| crystal | space group | system | theory | remark | result |
|---|---|---|---|---|---|
| MgLa<sub>2</sub>RhO<sub>6</sub> | P2<sub>1</sub>/c | - | HSE06 hybrid DFT | - | maximum atom-resolved spin moment 0.628 Bohr magnetons |
| TiNb<sub>2</sub>Ge<sub>6</sub> | C222 | - | r2SCAN+SOC | doubtful: it includes the strain energy of another functional's geometry | heat of formation -0.4 eV/atom |
| CaCu2Si | P63/mmc | (10-10) surface, 10.5 Å film | r2SCAN+rVV10 | - | surface formation energy 1.7 J/m2 |
| CrClBr2 | C2/m | sheet, 2 layers | HLE17 | - | ionization energy 8.6 eV |
| Mn<sub>2</sub>FePtNi<sub>2</sub>(110) surface | P4mm | film thickness 3.8 Å | r2SCAN meta-GGA | - | density of electronic states g(E) within roughly 0.2 eV on either side of the Fermi level 0.707 states/eV per atom; spin polarisation of the electronic states near the Fermi level -48.94 %; maximum atom-resolved spin moment 4.236 Bohr magnetons |
| TiAl2 | I41/amd | (001) surface, 18.1 Å film | r2SCAN meta-GGA | - | WF 4.3 eV |
| WFe<sub>5</sub>Al<sub>4</sub>(110) surface | P4/mmm | film thickness 8.1 Å | HSE06 hybrid DFT | - | WF 4.6 eV |
| CuO<sub>2</sub>F<sub>2</sub> | C2/m | - | SevenNet-0+D3(BJ) (machine-learned potential) | - | bulk elastic modulus 17 GPa |
| Ta<sub>2</sub>Te<sub>2</sub>Se | C2/m | 2D form, 2 layers thick | HSE06+D3(BJ) | - | density of electronic states g(E) within roughly 0.2 eV on either side of the Fermi level 0.266 states/eV per atom |
| Ba4SbTe2Br | I4/mmm | (100) surface, 10.3 Å film | DFT-LDA | - | calculated bandgap 0.7 eV |
| YPt<sub>2</sub>Ga | - | (10-10) slab, roughly 11 angstroms thick, using the ordered phase's crystallographic axes, outermost platinum atoms replaced by palladium | GGA-PBEsol | - | WF 3.6 eV |
| Heusler TiCu<sub>2</sub>Al | - | - | HISS | - | density of electronic states g(E) within roughly 0.4 eV on either side of the Fermi level 0.315 states/eV per atom |
| Hf<sub>2</sub>PdAu<sub>3</sub> | P4mm | point defect Zr<sub>Hf</sub> (next to 9 Au and 1 Pd), 1-in-8 replacement | r2SCAN meta-GGA | - | energy of substitution 0.0 eV |
| TiVN | P21/c | - | SevenNet-l3i5 (machine-learned potential) | without LO-TO splitting | highest optical phonon frequency at Γ 578 cm-1 |
| Mn<sub>3</sub>Fe<sub>3</sub>PtNi | P4mm | - | GGA-PBEsol | - | density of electronic states g(E) within roughly 0.4 eV on either side of the Fermi level 1.257 states/eV per atom; spin polarisation of the electronic states near the Fermi level -6.72 %; maximum atom-resolved spin moment 2.060 Bohr magnetons |
| SrAgIn | P31m | point defect Au<sub>Ag</sub> (next to 3 In and 6 Sr), 1-in-9 replacement | GGA-PBEsol | - | density of electronic states g(E) within roughly 0.4 eV on either side of the Fermi level 0.583 states/eV per atom |